{"compound": "diffusion of the interstitial Cu along the Σ3 (111)[1-10] symmetric tilt grain boundary in rock-salt TiN", "method": "PBEsol", "remark": "not checked against measurements", "segregation energy from the same defect in bulk TiN (negative if bound) [eV]": -0.11}